Crystal, Symmetry, System, Functional, Remark, Result
"Sc/Nb co-substituted Pca2₁ ZrO₂ (Sc on 3.12% of cation sites, Nb on 3.12% of cation sites)", -, "no applied stress, one quasirandom Zr₃₀ScNbO₆₄ supercell, single-domain homogeneous reversal, Pbcm-mediated, O crossing from one side of the cation planes to the other", PBEsol, not checked against measurements, "transition-state energy for polarization switching, relative to the initial polar state 133.1 meV per formula unit; energy offset of the reversed-polarization state from the starting state, without dopant migration -0.2 meV per formula unit; spontaneous polarisation along c, taken as half the switched charge 66.5 μC/cm2"
SiO₂ on 4H-SiC(0001) and (000-1) (model 4), -, "C atom (bonded to 4 Si at 1.85 to 1.90 Å; 2.6 Å from the defect's centre; 1.4 Å into the 4H-SiC from the interface at the Si face (0001) of 4H-SiC) at a C dangling bond (backed by three Si, a C adatom on the hollow site) (charge 0; spin moment 1 μB; 0.4 Å into the amorphous SiO2 from the interface at the Si face (0001) of 4H-SiC) in a stack", PBEsol ΔSCF on HSE06 geometries, atoms' shifts narrowly missed their lab check; one small model of the interface; the mean of any spin-split line, XPS binding-energy shift of C 1s from the same atom's defect-free value 0.07 eV
gaseous TaO(OH)2⁻, -, anion of: dihydroxooxotantalum, ωB97M-V//ωB97X-D3(BJ), -, ground-state 2S + 1 value 1
an isolated pair of neutral Ni and Sr atoms, -, "lowest electronic state found, head-on collision, by centre-of-mass energy", scalar-relativistic LDA, not checked against measurements, closest-approach distance at 1 eV 1.624 Å; closest-approach distance at 3 eV 1.554 Å; closest-approach distance at 10 eV 1.416 Å; closest-approach distance at 30 eV 1.235 Å; closest-approach distance at 100 eV 1.003 Å; closest-approach distance at 300 eV 0.798 Å
the reaction chd* → cyclo[CH2CHCHCHCHCH]* + H* on Si-terminated tetragonal WSi2(112), -, "chd: 1,3-cyclohexadiene", harmonic transition-state theory on RPBE//rev-vdW-DF2, -, "log10 of the forward rate constant in s⁻¹ at 200 °C 2.5; log10 of the forward rate constant in s⁻¹ at 300 °C 4.6; log10 of the forward rate constant in s⁻¹ at 400 °C 6.0; common logarithm of the rate constant of the back reaction in s⁻¹ per site, at 300 °C and unit coverages 4.7; log₁₀ of the surface reaction probability per collision from the gas phase at 300 °C -5.8"
Cu (copper), Fm3̄m, "substitutional Ru-S pair (both on Cu sites), supercell of 108 sites, pair distance 4.48 Å, ideal sites 4.37 Å apart, 2 shared host neighbours", RPBE on rescaled r2SCAN geometries, the same calculation in r2SCAN missed its lab check on indium's pairs in Cu and Ag, binding energy E_b (positive values indicate an attractive interaction) 0.061 eV
a free-standing (101) film of 7 cation layers cut from monoclinic (P21/c) Hf0.5Zr0.5O2, -, "Hf and Zr in alternate planes, bare", r2SCAN+rVV10, not checked against measurements, "effective coordination number (ECoN) of cation layer 1, counted from the surface (average of the two surfaces) 4.8; effective coordination number (ECoN) of cation layer 2, counted from the surface (average of the two surfaces) 5.85; effective coordination number (ECoN) of cation layer 3, counted from the surface (average of the two surfaces) 6.7; effective coordination number (ECoN) of cation layer 4, counted from the surface (average of the two surfaces) 6.5"
amorphous phase of InGaZnO₄ (270 K/ps quench), -, "O atom (bonded to 1 In and 3 Ga; to 1 In and 2 Ga without the defect; 2.83 Å from the defect) at an O vacancy holding one H (charge +1; as H on metal; the missing O was bonded to 1 In and 2 Ga; nearest metals Ga at 1.8 Å, Ga at 2.0 Å, In at 2.5 Å, In at 3.2 Å and Zn at 3.2 Å)", LAK on r2SCAN geometries, "such values missed their lab check; a learned potential made the glass; includes a lasting rearrangement of the glass; the sign means little, as η is near 1", ¹⁷O quadrupolar coupling constant C_Q 3.73 MHz
TiSi₂ (titanium disilicide), Cmcm, Si interstitial, PBEsol + defect scattering theory, not checked against measurements; may not be converged with the cell's size; another form has nearly the same energy, Tr(Δρ_0)/(3c) (c → 0) 30.2 μΩ cm per at.%
zero-bias MIM junction of FE Hf₀.₅Zr₀.₅O₂(111) (Pca2_1) with Ru(0001) on both sides, -, "6 cation planes thick, ordered alloy, hcp Ru strained to fit the film, abrupt single-domain model, polarization counted from cubic fluorite, with 1/2 O removed and 1/2 F added for each outermost cation at its top interface, polarized away from the top interface", LDA on r2SCAN+rVV10 geometries, not checked against measurements, change in conduction band offset at the top electrode relative to the stoichiometric interface -0.21 eV
GaN (gallium nitride), -, "antisite Ga on the N sublattice, ground-state structure at each charge state q", HSE06, not checked against measurements, (0/-1) charge transition level above the VBM at -1.5% hydrostatic volume change 2.730 eV; (0/-1) charge transition level above the VBM at +1.5% hydrostatic volume change 2.675 eV; thermodynamic transition level ε(0/-1) relative to the valence band maximum under -2% biaxial strain in the (001) plane 2.794 eV; thermodynamic transition level ε(0/-1) relative to the valence band maximum under +2% biaxial strain in the (001) plane 2.404 eV; ε(0/-1) − E_VBM for the lowest-energy orientation under [100] uniaxial stress at +1% strain 2.606 eV
rutile magnesium fluoride, -, Ga dopant on a Mg site, G0W0 from r2SCAN + r2SCAN relaxation energies, the host's gap may be too narrow; not converged with the cell's size; not checked against measurements, trap level E_t − E_v (+/−) 9.00 eV
"TiN(111), with a full layer of O in the places of the next N, and H on one O in three, carrying the product of Mo(CO)6 → Mo(CO)5* + CO", -, "reaction Mo(CO)5* + H2 → Mo(CO)4(H2)* + CO, 0.93 nm² surface unit cell, gas-phase pressure of 10 Pa", transition-state theory on optB88-vdW//r2SCAN+rVV10, not checked against measurements; the ligand could probably leave far faster unaided; the precursor's own reaction is doubtful; the saddle may be that of another motion, "log10 of the net turnover frequency in s⁻¹ at 150 °C, neglecting competing reactions -7.1; log10 of the net turnover frequency in s⁻¹ at 250 °C, neglecting competing reactions -4.6; log10 of the net turnover frequency in s⁻¹ at 350 °C, neglecting competing reactions -2.9; log10 of the net turnover frequency in s⁻¹ at 450 °C, neglecting competing reactions -1.7"
V_O in a-In-Ga-Zn-O (In:Ga:Zn = 5:1:6), -, "simulation cell of 162 atoms, sample ID 5", HSE06 + transition-state theory with r2SCAN prefactors, a learned potential made the glass; not checked against measurements, "log10 of the defect diffusion coefficient in cm²/s at 100 °C, with the Fermi level at the CBM and trapping at charge 0 -15.5; log10 of the defect diffusion coefficient in cm²/s at 200 °C, with the Fermi level at the CBM and trapping at charge 0 -12.4; log10 of the defect diffusion coefficient in cm²/s at 300 °C, with the Fermi level at the CBM and trapping at charge 0 -10.5; log10 of the defect diffusion coefficient in cm²/s at 400 °C, with the Fermi level at the CBM and trapping at charge 0 -9.1"
C (carbon), Fd3̄m, "substitutional W atom, ground-state structure at each charge state q", HSE06, -, "(0/-1) charge transition level above the VBM at -1.5% hydrostatic volume change 4.285 eV; (0/-1) charge transition level above the VBM at +1.5% hydrostatic volume change 4.263 eV; E_v-referenced 0/-1 charge-state transition energy at -2% biaxial strain in the (001) plane, most favourable orientation 4.022 eV; E_v-referenced 0/-1 charge-state transition energy at +2% biaxial strain in the (001) plane, most favourable orientation 3.893 eV; ε(0/-1) − E_VBM for the lowest-energy orientation under [110] uniaxial stress at -1% strain 4.196 eV; ε(0/-1) − E_VBM for the lowest-energy orientation under [110] uniaxial stress at +1% strain 4.185 eV"
aqueous wet-etch step in which two HF together break the Ga-O bond of the Ga₂O₃ model Ga(OH)₂(H₂O)-OGa(OH)₂(H₂O), -, "3 additional explicit water molecules, 1 M preassociated etchant, incoming ligand binds to the metal first", PBE0-D3(BJ)/SMD//B3LYP-D4, "this method missed its lab check; includes the metal's uptake of water; the metal may hold too few waters; forms with a further bridge, which can be much lower, were left out", "relative Gibbs energy of the pre-reactive complex (25 °C, separated reactants as zero) -16.2 kJ mol⁻¹; free energy of the Ga–F bond-forming transition state TS1 relative to the isolated reactants at 25 °C 0.5 kJ mol⁻¹; G(first intermediate) − G(separated reactants) at 25 °C (intermediate with the bond intact and a new non-water group on the metal) -34.5 kJ mol⁻¹; Gibbs energy of the Ga–F bond-forming transition state (TS2) at 25 °C measured from the reactants at infinite separation -0.8 kJ mol⁻¹; G_rel of intermediate 2 after coordination of a new non-water ligand to the metal and before bond cleavage (25 °C, reference: separated reactants) -55.4 kJ mol⁻¹; ΔG(separated reactants → Ga-O cleavage TS3) at 25 °C -13.3 kJ mol⁻¹"
Langmuir–Hinshelwood step SiI(a) + H(a) → HI(a) + Si(a) on the Si-terminated (011) face of IrSi (cell edges ordered b < a < c), -, -, optB88-vdW//rev-vdW-DF2, not checked against measurements; an adsorbate has partly split, reaction energy at infinite separation of the adsorbed species 1.19 eV
Si (silicon), -, "substitutional B atom next to a Fe interstitial, ground-state structure at each charge state q", HSE06, -, "formation energy change ΔE_form of the defect in charge state 0 for a -1.5% hydrostatic change in cell volume -113 meV; formation energy change ΔE_form of the defect in charge state 0 for a +1.5% hydrostatic change in cell volume 109 meV; formation energy shift for q = 0 under -2% in-plane biaxial strain on (001), energetically preferred orientation -189 meV; formation energy shift for q = 0 under +2% in-plane biaxial strain on (001), energetically preferred orientation 183 meV; strain-induced shift in formation energy for the lowest-energy defect orientation, uniaxial stress along [110], -1% strain, q = 0 -50 meV; strain-induced shift in formation energy for the lowest-energy defect orientation, uniaxial stress along [110], +1% strain, q = 0 37 meV"
W(110)/amorphous SiO₂/W(110) with an excess of 1.8 O atoms nm⁻², -, model's 2 Si atoms bonded to two O and two W in the amorphous SiO2 in a stack, PBEsol on r2SCAN geometries, "atoms' shifts narrowly missed their lab check; one small model of the interface; the stack has a lower, rebuilt form; the shift's zero is unsure by a few tenths of an eV; the frozen core made Si's shifts 12% too large in test molecules", mean initial-state ΔE_B(Si 2p) relative to the mean E_B at 3–5.5 Å from the metal in amorphous SiO₂ -0.88 eV; minimum Si 2p initial-state CLS with respect to the average line position 3–5.5 Å from the metal in a-SiO₂ -1.00 eV; maximum initial-state Si 2p core-level shift relative to the mean line in amorphous SiO₂ 3 to 5.5 Å from the metal -0.76 eV
gaseous NFCl⁺, -, "singlet, cation of: chlorofluoronitrogen", ωB97X-D3(BJ), -, N partial atomic charge (Hirshfeld) 0.27 e; F partial atomic charge (Hirshfeld) 0.19 e; Cl partial atomic charge (Hirshfeld) 0.54 e
HfO₂ in the polar orthorhombic Pca2_1 phase, -, "(101)-oriented film at -3% biaxial strain, lowest unconstrained polarization-switching path found for 32 formula units", r2SCAN+rVV10, the saddle is unconfirmed, transition-state cell volume normalized per cation site 33.25 Å^3; computed band gap (at the transition state) 5.13 eV
layer stack of GeO₂ on the (110) surface of germanium, -, at interface 2, TASK, one small model of the interface; the same calculation in HSE06 missed its lab check, "valence band offset of germanium with amorphous GeO₂, as VBM of germanium minus VBM of the amorphous GeO₂ 2.99 eV; E_CBM(a-GeO₂) − E_CBM(Ge) 1.51 eV"
"amorphous mixed oxide of indium, gallium and zinc in the atomic proportions 4:1:1", -, "O atom (bonded to 4 In; 1.81 Å from the defect) at an O vacancy holding one H (charge -1; as H on metal; the missing O was bonded to 4 In; nearest metals Ga at 1.7 Å, In at 1.7 Å, In at 1.8 Å, In at 3.2 Å and Zn at 3.6 Å)", LAK on r2SCAN geometries, "such values missed their lab check; a learned potential made the glass; it may ionize in a larger cell; metals trap two of the electrons, and in HSE06 such forms are almost never as stable as charge +1", ¹⁷O quadrupolar coupling constant C_Q -2.80 MHz
InP (indium phosphide), F4̄3m, "antiphase domain boundary on (110), with in-plane displacement from the ideal configuration, n-type, carrier density 10×10²⁰ cm⁻³", HSE06 on r2SCAN geometries, not checked against measurements; the cell has little or no gap, fault energy per unit area 417 mJ/m²
Lu1 Ni1, Pnma, "r2SCAN-relaxed structure, b < c < a", r2SCAN + Boltzmann transport with a constant mean free path, "this method missed its lab check; a component's sign depends on the scattering that is assumed; the bands' parts of the mean Hall coefficient nearly cancel, so unequal scattering could change even its sign; so anisotropic that a polycrystal's value can lie far from the mean", ordinary low-field Hall coefficient R_H for B ∥ a at 295 K (negative for electrons) -0.221 ×10⁻¹⁰ m³/C; ordinary Hall coefficient R_0 at 295 K in a weak field parallel to b (negative for electron-like carriers) 0.291 ×10⁻¹⁰ m³/C; ordinary weak-field Hall coefficient at 295 K with the field along the c axis (negative for electron-like carriers) 1.40 ×10⁻¹⁰ m³/C; orientationally averaged weak-field ordinary Hall coefficient at 295 K 0.490 ×10⁻¹⁰ m³/C
the gas-phase dissociative electron attachment e⁻ + TiF2Cl2 → TiFCl2 + F⁻, -, -, ωB97M-V//ωB97X-D3(BJ), not checked against measurements, "E_th (thermochemical, 0 K) 1.99 eV"
peroxide center from intrinsic hole trapping (q = +2) in amorphous indium-gallium-zinc oxide with a metal atom ratio of 3:1:2, -, "on atoms within a few Å of an O site at the top of the valence band, originally bonded to Ga at 1.86 Å, Zn at 1.98 Å, Zn at 2.16 Å, In at 2.21 Å", HISS, "a learned potential made the glass; not checked against measurements, and a related check on crystals missed; one site in one model", trap depth E_c − E_t (2+/0) 1.66 eV; trap level E_t − E_v (2+/0) 1.40 eV
subsurface B migration toward the Si-terminated (112) surface of tetragonal-phase MoSi₂, -, "1.2 B atoms/nm², from the most stable subsurface site within 2.15 Å of the surface to the most stable surface site", BEEF-vdW on rescaled rev-vdW-DF2 geometries, not checked against measurements, ZPE-uncorrected overall barrier 0.93 eV
"indium gallium oxide (amorphous, 1 In per 5 Ga)", -, "Ga atom (neighbours O at 1.82, 1.83, 1.85 and 1.92 Å; nearest metal Ga at 2.80 Å; 2.62 Å from the defect) at interstitial H (charge +1; as a hydroxyl; nearest metals Ga at 2.4 Å, Ga at 2.6 Å, In at 2.7 Å, Ga at 2.9 Å and Ga at 3.6 Å)", HSE06 ΔSCF on r2SCAN geometries, "not checked against measurements; a learned potential made the glass; without the cell's charged background, about 0.2 eV higher per unit of positive charge", ΔBE(Ga 2p) relative to the Ga mean in the defect-free film 0.18 eV
gaseous [Ca(OiPr)2]2, -, -, PBE0-D3(BJ), -, "r_min(Ca–O), centre to ligand 2.040 Å; largest Ca-O separation between central Ca and a ligand O 2.347 Å; intrinsic atomic orbital charge on the central Ca 1.80 e; Bader charge of the central Ca atom 1.62 e; spacing between the two central atoms 2.984 Å"
beta-silicon nitride, -, "C dopant on a Si site next to a C dopant on a Si site, charge +1, Cs symmetry, local vibrational mode: the highest of 5, mainly a stretch of N-C", HSE06 at r2SCAN's lattice, -, harmonic wavenumber 1336 cm^-1
defective α-AlF₃(011̄2) surface with one AlF₃ added as an ad-unit, -, "reaction Al* + 3 F* + 3 SiH4(g) → AlH3(g) + 3 SiH3F(g) at the added Al atom (originally bonded to 5 F), periodic surface cell, 1.92 nm² in area", rev-vdW-DF2//r2SCAN+rVV10, r2SCAN+rVV10 missed its lab check on which materials etch, energy of the overall reaction per atom removed 4.66 eV